Calculated properties

formula & symmetry & theory & result \\
\hline
CaIn2Sn6 & C2/m & DFT-r2SCAN & quadrupole coupling size (In) 92.5 MHz; highest NQR line (In) 14.2 MHz \\
CoRu2Al3 & P4/mmm & DFT-r2SCAN & plasma frequency 5.24 eV; rms Fermi velocity 4.54 ×10⁵ m/s; resistivity times mean free path 9.40 ×10⁻¹⁶ Ω m²; lowest plasma frequency 4.24 eV; highest plasma frequency 5.68 eV; resistivity times mean free path along best axis 8.17 ×10⁻¹⁶ Ω m² \\
Pu2C2Br & C2/c & DFT-r2SCAN & plasma frequency 0.97 eV; rms Fermi velocity 0.94 ×10⁵ m/s; resistivity times mean free path 51.1 ×10⁻¹⁶ Ω m²; lowest plasma frequency 0.10 eV; highest plasma frequency 1.42 eV; resistivity times mean free path along best axis 23.5 ×10⁻¹⁶ Ω m² \\
TlGaCr₂O₈ (thallium gallium chromium oxide) & No. 164 & DFT-r2SCAN & formation energy -1.77 eV per atom \\
Ba₈P₅I & No. 82 & r2SCAN+rVV10 & electron density of states mass 0.68 m_e; effective density of conduction states at 300 K 1.4e+19 per cm³; distance to the next conduction band 0.03 eV; hole mass 1.1 m_e; hole density of states mass 1.1 m_e; effective density of valence states at 300 K 2.9e+19 per cm³ \\
intermetallic ScFeGa & No. 74 & DFT-r2SCAN & log moment slope with log volume 1.20; hydrostatic bulk modulus 104 GPa \\
Sc4MnPt5 & P4/mmm & DFT-r2SCAN & states at the Fermi level 0.46 per eV per atom \\
La₂Ni₃As₄ (lanthanum nickel arsenide) & No. 115 & DFT-r2SCAN & mean Bader basin volume (La) 20.9 Å³; mean Bader basin volume (Ni) 13.3 Å³; mean Bader basin volume (As) 21.6 Å³ \\